formula; case; method; remark; result
amorphous GaZnO_x (Ga/Zn = 1/1); "O atom (bonded to 3 Ga and 1 Zn; to 2 Ga and 1 Zn without the defect; 2.62 Å from the defect) at interstitial H (charge -1; as H on metal; nearest metals Ga at 1.6 Å, Zn at 2.2 Å, Ga at 2.5 Å, Zn at 2.9 Å and Zn at 3.0 Å)"; r²SCAN; "not checked against measurements; a learned potential made the glass; usually not the lowest form at this charge; without the cell's charged background, about 0.2 eV higher per unit of positive charge; with the core hole its sign may differ"; "initial-state chemical shift of the O 1s binding energy from its mean in the defect-free film 0.43 eV; change in the atom's initial-state O 1s binding energy on introducing the defect 0.28 eV"
β-Ga2O3; Ca(Ga)-Li(Ga) associate, charge 0, spin 1/2, on the Ga site with 4 O at a mean 1.84 Å and the Ga site with 6 O at a mean 2.00 Å, about C1 symmetry, nucleus: Ga with 4 O at 1.79 to 2.00 Å, 2.77 Å from the atom with the most spin; r2SCAN on HSE06 geometries; "the isotropic part lacks core polarization; in a test radical the isotropic part was over 25% off the all-electron value"; "gallium-69 contact hyperfine constant -35.2 MHz; axial hyperfine coupling constant b of ⁶⁹Ga (with A∥ = a + 2b) 1.45 MHz"